DFT results

Cs5AuO2Te [P4/mmm]; optB88-vdW; frequency of the lowest Γ-point optical mode (negative values denote imaginary frequencies) -88.90 cm-1
GaVO₄ (gallium vanadium oxide) [I4̄], at p = 2 GPa; PET-MAD-S 1.6 (machine-learned potential); frequency of the lowest Γ-point optical mode (negative values denote imaginary frequencies) 128.4 cm-1
CsScGeBr₃Cl₃ [P1]; DFT (PBEsol); frequency of the lowest Γ-point optical mode (negative values denote imaginary frequencies) 23.90 cm-1; relative permittivity εr (electronic contribution, averaged over directions) 3.467; polarization-averaged long-wavelength refractive index 1.862
V-Al compound V₃Al₄ [Immm]; PET-OMAD-S (machine-learned potential); frequency of the lowest Γ-point optical mode (negative values denote imaginary frequencies) -91.99 cm-1
delafossite PdCoO₂, +1.5% strain along [11̄00], no Poisson relaxation; DFT (PBEsol); frequency of the lowest Γ-point optical mode (negative values denote imaginary frequencies) 160.3 cm-1
LiSc₂NbO₆ (lithium scandium niobium oxide) [R3]; DFT (r2SCAN); frequency of the lowest Γ-point optical mode (negative values denote imaginary frequencies) 167.2 cm-1; relative permittivity εr (electronic contribution, averaged over directions) 4.292; polarization-averaged long-wavelength refractive index 2.072; linear birefringence (e-ray index minus o-ray index) -0.070
CsRbOsO₄ (cesium rubidium osmium oxide) [I4̄]; MACE-MPA-0 (machine-learned potential); frequency of the lowest Γ-point optical mode (negative values denote imaginary frequencies) 55.03 cm-1
hexagonal Co2Ge [P63/mmc]; SevenNet-l3i5 (machine-learned potential); frequency of the lowest Γ-point optical mode (negative values denote imaginary frequencies) -80.76 cm-1
ordered Sr₀.₅Ca₀.₅BiO₃ [R3], biaxially strained by -1.5% in the (101̄0) plane; DFT (r2SCAN); frequency of the lowest Γ-point optical mode (negative values denote imaginary frequencies) 86.10 cm-1; relative permittivity εr (electronic contribution, averaged over directions) 4.585; polarization-averaged long-wavelength refractive index 2.141
MnTe (manganese telluride) [P4₂/mnm]; SevenNet-0 (machine-learned potential) (remark: not the ground state); frequency of the lowest Γ-point optical mode (negative values denote imaginary frequencies) 16.73 cm-1
Na₂AcLuTe₄ (sodium actinium lutetium telluride) [P2/m]; hybrid DFT (HSE06); frequency of the lowest Γ-point optical mode (negative values denote imaginary frequencies) 40.30 cm-1
LuPt [Cmcm]; SevenNet-l3i5 (machine-learned potential); frequency of the lowest Γ-point optical mode (negative values denote imaginary frequencies) 58.01 cm-1